Ca2NZn (Cmcm) was studied in r2SCAN+rVV10, where its magnetic moment equals 0.00 μ_B/atom.
CdGaLi (P6/mmm) was studied in DFT-r2SCAN, where its magnetic moment equals 0.00 μ_B/atom.
Within DFT-r2SCAN, AuBeSc (Pnma) is found to have a magnetic moment of 0.00 μ_B/atom.
Within DFT-r2SCAN, Li2SrF4 (I422) is found to have a magnetic moment of 0.00 μ_B/atom.
Within r2SCAN+rVV10, MgGa2S4 (I-4) is found to have a magnetic moment of 0.00 μ_B/atom.
AgRbZn (P4/nmm) was studied in DFT-PBE, where its magnetic moment equals 0.00 μ_B/atom.
Within DFT-r2SCAN, GaInLa2O6 (P2_1/c) is found to have a magnetic moment of 0.00 μ_B/atom.
Within DFT-r2SCAN, CsNb3Te6 (P-1) is found to have a magnetic moment of 0.00 μ_B/atom.
InSb4Tb3 (Pm-3m) was studied in r2SCAN+rVV10 (remark: 4f moments left out), where its magnetic moment equals 0.00 μ_B/atom.
Ta2Te3 (C2/m) was studied in optB86b-vdW, where its magnetic moment equals 0.00 μ_B/atom.
Within DFT-PBEsol, Ga3P2Si5 (Pmm2) is found to have a magnetic moment of 0.00 μ_B/atom.
Within r2SCAN+rVV10, InI (Pm-3m) is found to have a magnetic moment of 0.00 μ_B/atom.
GaMgPtSc (F-43m) was studied in DFT-PBE, where its magnetic moment equals 0.00 μ_B/atom.
orthorhombic sodium tantalum oxide (Pnma) was studied in DFT-r2SCAN, where its magnetic moment equals 0.00 μ_B/atom.
Within r2SCAN+rVV10, NaCl-type cesium hydride is found to have a magnetic moment of 0.00 μ_B/atom.
Within DFT-r2SCAN, PdTl (P6_3/mmc) is found to have a magnetic moment of 0.00 μ_B/atom.
Within r2SCAN+rVV10, P4Si2W (P6_3/mmc) is found to have a magnetic moment of 0.00 μ_B/atom.
Within DFT-r2SCAN, pseudowollastonite-type strontium germanate is found to have a magnetic moment of 0.00 μ_B/atom.
HgLi2O2 (I4/mmm) was studied in r2SCAN+D4, where its magnetic moment equals 0.00 μ_B/atom.
Within vdW-DF-cx, NaSb2Sn2 (R-3m) is found to have a magnetic moment of 0.00 μ_B/atom.
Within DFT-r2SCAN, B2CsO6Ta (P-62m) is found to have a magnetic moment of 0.00 μ_B/atom.
Within DFT-r2SCAN, CoSi3Sr (I4mm) is found to have a magnetic moment of 0.00 μ_B/atom.
Within DFT-r2SCAN, iron diantimonide (Pnnm) is found to have a magnetic moment of 0.00 μ_B/atom.
LiOsPt2 (P-6m2) was studied in DFT-r2SCAN, where its magnetic moment equals 0.00 μ_B/atom.